DFT results

DFT (PBEsol) predicts that Ba3ZrHf2O9 (P4/mmm) has a wavenumber of the lowest-lying optical phonon at the Brillouin zone centre (negative if imaginary) of 66.81 cm^-1, a mean electronic dielectric constant ε∞ of 4.794, a directionally averaged long-wavelength refractive index of 2.190 and a linear birefringence (e-ray index minus o-ray index) of -0.001.

PET-OMat-S (machine-learned potential) predicts that RuFeSi4 (R-3m) has a wavenumber of the lowest-lying optical phonon at the Brillouin zone centre (negative if imaginary) of 117.1 cm^-1.